r2SCAN run on MgCdZn2O4 in Amm2, (010) surface, 4.0 Å film finished: avg. NN distance r_NN = 1.940 angstrom, height difference between the highest and lowest nuclei in the film = 2.784 angstrom, minimum interatomic distance = 1.913 angstrom